Calculations on strontium orthotellurate (P2$_1$/c) with HSE06 yield a calculated E$_{gap}$ of 5.2 eV.

Calculations on ordered TiGe$_{0.5}$Si$_{1.5}$ (Pmmn) with r2SCAN yield a volume of 15 A^3/atom.

With r2SCAN+rVV10, we obtain for CdSb$_2$Si (I$\bar{4}$2d) a calculated smallest valence-to-conduction band separation at the same k-point of 0.65 eV.

With r2SCAN, we obtain for a (10$\bar{1}$1)-oriented Cd$_{15}$Na$_2$Sr$_2$ surface (R$\bar{3}$m) a surface energy γ of 0.6 J/m².

Calculations on AgAl$_3$As$_2$Te$_2$ (P$\bar{4}$m2) with r2SCAN yield an electronic part of the relative permittivity at the r²SCAN level of 8.01.

With r2SCAN, we obtain for Cu3AsSe4 (I-42m) a r2SCAN resistivity of a square wire of width 8 nm at 300 K, including any spin-orbit correction of 126.0 μΩ·cm, a τ$_{Drude}$ (300 K, r2SCAN, SOC-corrected where applicable) of 20.0 fs, a phonon-limited resistivity at 77 K from the Ziman formula (r2SCAN, including any spin-orbit correction) of 13.03 μΩ·cm, a Drude plasma frequency from r2SCAN, SOC-corrected where applicable of 1.87 eV, a temperature coefficient of the phonon-limited resistivity at 300 K (r2SCAN, with any spin-orbit correction) of 0.352 % per K and a ρ$_{max}$/ρ$_{min}$ over directions (r2SCAN, SOC-corrected where applicable) of 1.23.

Calculations on Ba$_2$CaRh (C2/m) (spin-orbit: if heavy) with isotropic Eliashberg theory in r2SCAN yield a T$_c$ (iso. Eliashberg, r2SCAN, incl. any SOC correction) of 0.0 K.

Calculations on the (10-10) surface of D019 Ti3Ga (P63/mmc) with PBEsol yield a WF of 4.1 eV.

With r2SCAN+rVV10, harmonic, we obtain for Ag$_2$BeSe$_4$Si (I$\bar{4}$) a r2SCAN minimum phonon frequency ω$_{min}$ over cell-doubling modes (< 0 if imaginary) of 27 1/cm, a r2SCAN frequency of the highest-lying Γ phonon before the LO-TO correction of 478 1/cm, a r2SCAN-calculated lowest optical vibrational frequency at Γ (minus sign for imaginary modes) of 24 1/cm, an average phonon frequency (r2SCAN) of 197 1/cm, a zero-point energy (ZPE) calculated with r2SCAN of 36.7 meV per atom and a r2SCAN ratio of the top to the bottom of the first phonon gap (1 if gapless) of 1.08.

With HSE06, we obtain for AlCuHg$_2$S$_4$ (I$\bar{4}$2m) an enthalpy of formation of -0.6 eV/atom.

Calculations on Hf$_3$O$_{12}$Sc$_4$ (P$\bar{1}$) with r2SCAN yield a lattice contribution to the thermal conductivity along a at 600 K (Boltzmann transport, r2SCAN functional) of 1.98 W/mK, a r2SCAN lattice thermal conductivity κ$_L$ in the b direction at 600 K from the phonon Boltzmann equation of 1.82 W/mK, a c-axis phonon thermal conductivity κ$_{ph}$ at T = 600 K (Boltzmann transport equation, r²SCAN meta-GGA) of 1.94 W/mK, a mean free path above which phonons carry half of the heat at 600 K (Boltzmann transport, r²SCAN) of 17.0 nm, an isotopically pure average lattice thermal conductivity at 600 K (r2SCAN, BTE) of 1.94 W/mK and a 4ph scattering rate Γ$_{4ph}$ normalised by the total rate for heat-carrying modes at 600 K (BTE with r2SCAN force constants) of 22.0 %.

Calculations on As$_2$CaF$_2$O$_8$V$_2$ (C2) with r2SCAN+U yield a G-modulus of 41 GPa and a Young's modulus (Y) of 106 GPa.

Calculations on Mg$_4$O$_5$V (C2/m) (temperature: 300, grain: 50) with r2SCAN+U (remark: without scattering by spins) yield an orientation-averaged κ$_{ph}$ at 300 K with all elements monoisotopic (Boltzmann transport, r2SCAN with a Hubbard U correction) of 30.30 W/mK, a lattice thermal conductivity along the a axis at 300 K from the Boltzmann transport equation with r2SCAN+U of 27.55 W/mK and a κ$_{ph}$ ∥ c (300 K, BTE, r2SCAN with Hubbard U) of 25.72 W/mK.

Calculations on wolframite-type magnesium tungstate (P2/c) with G₀W₀@r2SCAN, before the exciton yield a calculated G0W0 band gap without excitonic effects of 5.51 eV.

With r2SCAN, we obtain for lithium orthotitanate (Cmcm) a density ρ of 2.61 g/cm³, an E$_{hull}$ (compound itself excluded from the hull) of -5 meV per atom and an atomization energy per atom of 5.07 eV/atom.

With AMSET without the carriers' screening of phonons (r2SCAN's bands fitted to HSE06's, with spin-orbit coupling), we obtain for InScTe$_3$ (R3m) (temperature: 600, bands: hse06, carriers: electrons, doping: 19) a μ$_n$ at 600 K from AMSET of 31 cm² V⁻¹ s⁻¹, an AMSET electron mobility along the second-best axis at 600 K of 32 cm² V⁻¹ s⁻¹, a polar optical phonon (POP) fraction of intrinsic electron scattering at 600 K of 92 %, an intrinsic electron–polar-phonon scattering rate at 600 K of 109.6 per ps, a μ$_e$ (n = 10¹⁹ cm⁻³, 600 K, AMSET) of 27 cm² V⁻¹ s⁻¹ and an AMSET n-type conductivity at 600 K for n = 10¹⁹ cm⁻³ of 44 S/cm.

With r2SCAN, we obtain for AgCl$_6$CrRb$_2$ (P$\bar{3}$m1) a G-modulus of 5 GPa and a Young's modulus (Y) of 14 GPa.

With r2SCAN, we obtain for C$_5$HfZr$_5$ (C2/m) an enthalpy of formation of -0.9 eV/atom.

Calculations on the (013) surface of Mg4NiIn (Immm) (no spin) with r2SCAN yield a WF of 3.6 eV.

With r2SCAN, we obtain for In$_2$Li$_5$Mg (P4$_2$/mcm) a volume of 19 A^3/atom.

Calculations on pyrite-type palladium diarsenide with r2SCAN yield a magnetic moment per atom of 0.0 μ_B/atom.

With TASK, we obtain for ordered Mg$_{0.5}$Cd$_{0.5}$SiP$_2$ (I$\bar{4}$) a calculated TASK lowest direct band gap minus fundamental band gap of 0.00 eV.

Calculations on a (123)-oriented BeMgP$_4$Sn$_2$ surface (I$\bar{4}$) with r2SCAN+rVV10 (remark: may be polar) yield a surface energy γ of 1.1 J/m².

With r2SCAN, we obtain for CdZnGe2P4 (I-4) a magnetic moment per atom of 0.0 μ_B/atom.